When Zr2InGa5 [I4/mmm] is calculated with DFT-r2SCAN, the mass density is 7.43 g cm⁻³, the energy relative to the most stable decomposition products is 88 meV per atom, the cohesive energy Ec is 3.91 eV/atom and the N(EF) is 0.41 per eV per atom.
We ran PBE0 on Na2BaMgV2O8 [P-3m1] and found that its theoretical minimum direct band gap is 6.20 eV and its mass density is 3.83 g cm⁻³.
We ran DFT-r2SCAN on Li₃(SO₄)Br [P4/nmm] and found that its magnetic moment per atom is 0.0 μB/atom.
We ran DFT-HSE06 on scheelite-type lead(II) tungstate [I4₁/a] and found that its theoretical electronic band gap is 4.4 eV. When PbWO4 (I41/a) is measured, the band gap is 3.9 eV (scheelite).
When CaLa₂Cu₃Si₃ [P6̄m2] is calculated with DFT-r2SCAN, the enthalpy of formation is -0.6 eV/atom.
When a (101̄4)-oriented TlYS₂ surface [R3̄m] is calculated with r²SCAN+rVV10, the semilocal ionization energy is 4.35 eV and the semi-local DFT electron affinity (EA) is 2.62 eV.
We ran VASP (PBEsol) on a 4H-SiC crystal grown in hydrogen (10^−1 bar, 1725 °C, anion share 0.9) with Al incorporated at 10^20.5 cm⁻³ (remark: hydrogen from H2 or its compound with the anion, whichever gives it the lower chemical potential; in holes, at the solubility limit) and found that its common logarithm of the doping limit per cubic centimetre is 19.90.
We ran DFT-r2SCAN on lead hafnium oxide [I4/m] and found that its magnetic moment per atom is 0.0 μB/atom.